compound	system	method	remark	negative of the energy of occupied level 25 relative to vacuum, counted from the highest, degenerate levels grouped [eV]	negative of the energy of occupied level 26 relative to vacuum, counted from the highest, degenerate levels grouped [eV]	negative of the energy of occupied level 27 relative to vacuum, counted from the highest, degenerate levels grouped [eV]	negative of the energy of occupied level 28 relative to vacuum, counted from the highest, degenerate levels grouped [eV]	negative of the energy of occupied level 29 relative to vacuum, counted from the highest, degenerate levels grouped [eV]	negative of the energy of occupied level 30 relative to vacuum, counted from the highest, degenerate levels grouped [eV]
gaseous Cu(dmap)2	name: bis(1-dimethylamino-2-propoxo)copper	G0W0@ωB97X-D3(BJ)//ωB97X-D3(BJ)	not checked against measurements	12.5	12.7	12.9	13.1	13.3	13.3